DFT results

1. ordered Mg0.5Cd0.5S (Pna21), chlorine replacing sulfur (Cl_S): a hydrogen-like model (on r2SCAN's band mass) (remark: a hydrogen-like estimate) Cl donor level below the conduction band minimum (HSE06) 0.06 eV, HSE06 energy separation between the deepest defect level and the nearest band edge 0.06 eV